First-principles data

Q: What does r2SCAN give for an O atom (bonded to 1 In, 1 Ga and 1 Zn; 2.81 Å from the defect) at an O vacancy holding one H (charge +1; as H on metal; the missing O was bonded to 2 Ga and 1 Zn; nearest metals Ga at 1.6 Å, Zn at 2.6 Å, Ga at 2.7 Å, Ga at 2.9 Å and Ga at 3.1 Å) in amorphous 1:2:1 indium-gallium-zinc oxide (remark: such values missed their lab check; a learned potential made the glass)?
A: The nuclear quadrupole coupling constant C_Q of ¹⁷O is 5.01 MHz and the asymmetry parameter of the nuclear quadrupole interaction is 0.18.

Q: What does r2SCAN give for an O atom (bonded to 2 In and 2 Zn; 2.83 Å from the defect) at an O vacancy holding two H (charge 0; as two H on metals; the missing O was bonded to 4 In; nearest metals In at 2.1 Å, In at 2.3 Å, In at 2.4 Å, In at 2.8 Å and Zn at 3.7 Å) in non-crystalline In-Zn oxide of metal composition In:Zn = 2:1 (remark: such values missed their lab check; a learned potential made the glass)?
A: The nuclear quadrupole coupling constant C_Q of ¹⁷O is 4.10 MHz and the asymmetry parameter of the nuclear quadrupole interaction is 0.32.

Q: What does LAK on r²SCAN geometries give for an O atom (bonded to 1 Ga and 3 Zn; 2.41 Å from the defect) at an O vacancy (charge 0; the missing O was bonded to 2 In and 2 Zn; nearest metals In at 1.5 Å, Zn at 1.8 Å, Zn at 2.2 Å, Ga at 3.0 Å and In at 3.1 Å) in amorphous 1:1:4 indium-gallium-zinc oxide (remark: such values missed their lab check; a learned potential made the glass)?
A: The nuclear quadrupole coupling constant C_Q of ¹⁷O is 3.45 MHz.

Q: What does HSE06 on r²SCAN geometries give for an O atom (neighbours Ga at 1.78 Å (which has 4 O), Ga at 1.79 Å (4 O); 3.26 Å from the defect) at an O vacancy (charge 0; the missing O was bonded to 1 In and 2 Ga; nearest metals Ga at 1.4 Å, In at 2.0 Å, Ga at 2.7 Å, Ga at 2.9 Å and Ga at 3.3 Å) in non-crystalline In-Ga oxide of metal composition In:Ga = 1:5 (remark: such values missed their lab check; a learned potential made the glass)?
A: The nuclear quadrupole coupling constant C_Q of ¹⁷O is 5.48 MHz and the asymmetry parameter of the nuclear quadrupole interaction is 0.69.

Task: estimate the LAK on r²SCAN geometries result for an O atom (bonded to 2 Ga and 1 Zn; 2.68 Å from the defect) at an O vacancy (charge +2; the missing O was bonded to 2 Ga and 2 Zn; nearest metals Ga at 2.2 Å, Ga at 2.4 Å, Zn at 2.5 Å, Zn at 2.8 Å and Ga at 3.4 Å) in non-crystalline Ga-Zn oxide of metal composition Ga:Zn = 5:1 (remark: such values missed their lab check; a learned potential made the glass).
Answer: nuclear quadrupole coupling constant C_Q of ¹⁷O 6.13 MHz

Q: What does HSE06 on r²SCAN geometries give for an O atom (bonded to 4 In and 1 Zn; to 3 In and 1 Zn without the defect; 3.46 Å from the defect) at an O vacancy holding one H (charge -1; as H on metal; the missing O was bonded to 2 In and 2 Zn; nearest metals In at 1.4 Å, In at 2.3 Å, Zn at 2.4 Å, Zn at 3.1 Å and Zn at 3.1 Å) in amorphous 2:1:3 indium-gallium-zinc oxide (remark: such values missed their lab check; a learned potential made the glass; it may ionize in a larger cell; metals trap two of the electrons, and in HSE06 such forms are almost never as stable as charge +1)?
A: The nuclear quadrupole coupling constant C_Q of ¹⁷O is 2.22 MHz.

Q: What does HSE06 on r²SCAN geometries give for an O atom (bonded to 1 In and 3 Zn; 3.38 Å from the defect) at an O vacancy (charge +2; the missing O was bonded to 1 In and 2 Zn; nearest metals Zn at 2.0 Å, In at 2.1 Å, Zn at 2.4 Å, Zn at 3.4 Å and Zn at 3.4 Å) in non-crystalline In-Zn oxide of metal composition In:Zn = 1:1 (remark: such values missed their lab check; a learned potential made the glass; includes a lasting rearrangement of the glass; the sign means little, as η is near 1)?
A: The nuclear quadrupole coupling constant C_Q of ¹⁷O is 1.75 MHz.

Q: What does r2SCAN give for an O atom (bonded to 3 In; 3.82 Å from the defect) at interstitial H (charge -1; as H on metal; nearest metals In at 1.7 Å, In at 2.7 Å, In at 2.9 Å, In at 3.3 Å and In at 3.4 Å) in non-crystalline In-Ga oxide of metal composition In:Ga = 2:1 (remark: such values missed their lab check; a learned potential made the glass; usually not the lowest form at this charge; includes a lasting rearrangement of the glass)?
A: The nuclear quadrupole coupling constant C_Q of ¹⁷O is 5.09 MHz and the asymmetry parameter of the nuclear quadrupole interaction is 0.42.

Q: What does r2SCAN give for an O atom (bonded to 2 In and 1 Zn; 3.07 Å from the defect) at an O vacancy holding one H (charge -1; as H on metal; the missing O was bonded to 3 In and 1 Zn; nearest metals In at 1.9 Å, Zn at 2.2 Å, In at 2.3 Å, In at 2.5 Å and Ga at 3.2 Å) in amorphous 4:1:1 indium-gallium-zinc oxide (remark: such values missed their lab check; a learned potential made the glass; it may ionize in a larger cell; metals trap two of the electrons, and in HSE06 such forms are almost never as stable as charge +1)?
A: The nuclear quadrupole coupling constant C_Q of ¹⁷O is 5.45 MHz and the asymmetry parameter of the nuclear quadrupole interaction is 0.51.

Task: estimate the r2SCAN result for an O atom (bonded to 3 In and 1 Ga; 3.97 Å from the defect) at an O vacancy (charge +2; the missing O was bonded to 2 In and 1 Ga; nearest metals Ga at 1.3 Å, In at 2.4 Å, In at 2.5 Å, Zn at 2.9 Å and In at 3.3 Å) in amorphous 10:1:1 indium-gallium-zinc oxide (remark: such values missed their lab check; a learned potential made the glass; includes a lasting rearrangement of the glass).
Answer: nuclear quadrupole coupling constant C_Q of ¹⁷O 1.92 MHz and asymmetry parameter of the nuclear quadrupole interaction 0.81

Task: estimate the r²SCAN with semicore states result for an O atom (bonded to 3 In at 2.08 to 2.12 Å) in non-crystalline In-Zn oxide of metal composition In:Zn = 5:1 (defect-free, quenched sample 6) (remark: such values missed their lab check; a learned potential made the glass).
Answer: nuclear quadrupole coupling constant C_Q of ¹⁷O 4.06 MHz

Q: What does r2SCAN give for an O atom (bonded to 3 In and 1 Ga; 3.31 Å from the defect) at interstitial H (charge -1; as a hydroxyl; nearest metals In at 2.6 Å, Ga at 2.7 Å, In at 2.8 Å, Ga at 2.8 Å and In at 2.8 Å) in amorphous 2:2:1 indium-gallium-zinc oxide (remark: such values missed their lab check; a learned potential made the glass; metals trap two of the electrons, and in HSE06 such forms are almost never as stable as charge +1; includes a lasting rearrangement of the glass)?
A: The nuclear quadrupole coupling constant C_Q of ¹⁷O is 2.43 MHz and the asymmetry parameter of the nuclear quadrupole interaction is 0.89.

Q: What does r2SCAN give for an O atom (bonded to 3 Ga; 3.43 Å from the defect) at interstitial H (charge -1; as H on metal; nearest metals Ga at 1.5 Å, Ga at 2.5 Å, Ga at 2.8 Å, Ga at 3.2 Å and Ga at 3.4 Å) in amorphous Ga2O3 (remark: such values missed their lab check; a learned potential made the glass; usually not the lowest form at this charge)?
A: The nuclear quadrupole coupling constant C_Q of ¹⁷O is 5.37 MHz and the asymmetry parameter of the nuclear quadrupole interaction is 0.12.

Q: What does HSE06 on r²SCAN geometries give for an O atom (bonded to 1 In, 1 Ga and 1 Zn; 3.33 Å from the defect) at an O vacancy holding one H (charge -1; as H on metal; the missing O was bonded to 1 In, 1 Ga and 1 Zn; nearest metals Zn at 2.2 Å, Ga at 2.2 Å, In at 2.5 Å, Ga at 2.8 Å and Zn at 3.1 Å) in amorphous 1:4:1 indium-gallium-zinc oxide (remark: such values missed their lab check; a learned potential made the glass; it may ionize in a larger cell; metals trap two of the electrons, and in HSE06 such forms are almost never as stable as charge +1)?
A: The nuclear quadrupole coupling constant C_Q of ¹⁷O is 4.27 MHz.

Task: estimate the HSE06 on r²SCAN geometries result for an O atom (bonded to 3 Ga; 3.76 Å from the defect) at an O vacancy holding one H (charge +1; as H on metal; the missing O was bonded to 1 Ga and 2 Zn; nearest metals Zn at 2.0 Å, Ga at 2.1 Å, Zn at 2.3 Å, Ga at 2.9 Å and Ga at 3.2 Å) in non-crystalline Ga-Zn oxide of metal composition Ga:Zn = 1:1 (remark: such values missed their lab check; a learned potential made the glass; the sign means little, as η is near 1).
Answer: nuclear quadrupole coupling constant C_Q of ¹⁷O -4.30 MHz

Q: What does HSE06 on r²SCAN geometries give for an O atom (bonded to 1 In, 1 Ga and 2 Zn; 2.67 Å from the defect) at an O vacancy (charge +2; the missing O was bonded to 2 In, 1 Ga and 1 Zn; nearest metals In at 1.9 Å, Ga at 2.0 Å, In at 2.6 Å, In at 2.9 Å and Zn at 3.2 Å) in amorphous 3:1:2 indium-gallium-zinc oxide (remark: such values missed their lab check; a learned potential made the glass; includes a lasting rearrangement of the glass)?
A: The nuclear quadrupole coupling constant C_Q of ¹⁷O is -2.72 MHz.